Rb₂CuAuBr₆ (No. 12)
functional: HSEsol
atomic volume: 31.7 Å^3/atom